We ran PET-OMAD-S (machine-learned potential) on Sc$_{7}$ZrSb$_{4}$ [I$\bar{4}$2m] and found that its incompressibility is 76 GPa.
When MnTa [Pm$\bar{3}$m] is calculated with PET-OMAD-S (machine-learned potential), the incompressibility is 237 GPa.
We ran SevenNet-l3i5 (machine-learned potential) on Cu$_{2}$Ir$_{3}$CoBa$_{2}$ [Pm] and found that its incompressibility is 82 GPa.
We ran GGA-PBEsol on Au$_{2}$ZrYGe$_{2}$ [P3m1] and found that its incompressibility is 112 GPa.
We ran GGA-PBEsol on MnFrCl$_{3}$ [P6$_{3}$/mmc] (remark: not the ground state) and found that its incompressibility is 16 GPa.
We ran GGA-PBEsol on AgHfZr [P4/nmm] and found that its incompressibility is 109 GPa.
We ran GGA-PBEsol on Mg4IrPtIn2 [P-6m2] and found that its incompressibility is 92 GPa.
When Hf5W [P4/mmm] is calculated with HISS, the incompressibility is 118 GPa.
We ran GGA-PBEsol on BiNa$_{3}$S$_{4}$ [I$\bar{4}$2m] and found that its incompressibility is 22 GPa.
We ran GGA-PBEsol on RhY$_{2}$Ge [Amm2] and found that its incompressibility is 93 GPa.
When CoPt2Cu3 [Cmcm] is calculated with EAM (force field), the incompressibility is 181 GPa.
We ran PET-MAD-S 1.6 (machine-learned potential) on AuAsO$_{4}$ [I$\bar{4}$] and found that its incompressibility is 58 GPa.